We ran DFT (PBEsol) on Mn3Fe3Sn2 intermetallic [P-6m2, #187] (+0.5% biaxial strain in the (0001) plane) and found that its unit-cell edge length a is 5.419 Å, its length of lattice vector c is 4.175 Å, its crystallographic density D_x is 8.911 g cm⁻³, its ⟨d_NN⟩ is 2.499 Å, its minimum first-shell distance around Mn is 2.433 Å and its distance from Mn to its farthest first-shell neighbor is 2.985 Å.
When IrPdNi2Si4 (iridium palladium nickel silicide) [Pm, #6] (+2% biaxial strain in the (010) plane) is calculated with revPBE, the calculated band-gap energy is 0.0 eV.
We ran DFT (r2SCAN) on ordered Hg0.5Zn0.5Te [P6_3mc, #186] and found that its volume is 32 Å³/atom.
When Li3NbS4 (lithium niobium sulfide) [P-43m, #215] (+0.75% biaxial strain in the (001) plane) is calculated with PET-OMat-S (machine-learned potential) (remark: without LO-TO splitting), the top zone-centre optical mode is 469 cm-1.